Q: What does ωB97M-V//ωB97X-D3(BJ) give for the reactant complex (RC) of the protolysis RhCl(CO)2(g) + PH3(g) → Rh(PH2)(CO)2(g) + HCl(g) (spin singlet) (remark: not checked against measurements)?
A: The enthalpy change from the free reactants at 298 K is -142.7 kJ/mol.

Q: What does r2SCAN meta-GGA give for an O atom (bonded to 2 Ga and 1 Zn; 2.76 Å from the defect) at an O vacancy holding one H (charge +1; as H on metal; the missing O was bonded to 2 Ga and 1 Zn; nearest metals Ga at 1.8 Å, Ga at 2.7 Å, Zn at 3.0 Å, Zn at 3.5 Å and Ga at 3.6 Å) in amorphous Ga-Zn mixed oxide with a molar Ga-to-Zn ratio of 1:1 (remark: such values missed their lab check; a learned potential made the glass)?
A: The ¹⁷O NMR quadrupolar coupling parameter C_Q is 4.83 MHz and the quadrupolar asymmetry parameter ηQ is 0.52.

Task: estimate the r2SCAN+rVV10 result for Fe_4 supported on CH3-passivated Si(111), every top-layer Si atom capped by a single CH3 (remark: this method missed its lab check; reactions weren't searched for, so a lower one may exist).
Answer: energy of a surface-bond-breaking form relative to the ground-state intact form 1.94 eV

Task: estimate the DD-r2SCAN result for Y on La's site next to Y on La's site in hexagonal La2O3 in P-3m1 (in its lowest form at each charge) (remark: not checked against measurements).
Answer: P_min (q = 0), lowest principal value of the elastic dipole tensor Pij (P > 0 for expansion) -13.4 eV, intermediate eigenvalue of the elastic dipole tensor in charge state 0 (positive for lattice expansion) -13.4 eV and largest principal value of the elastic dipole tensor in charge state 0 (positive for lattice expansion) -9.2 eV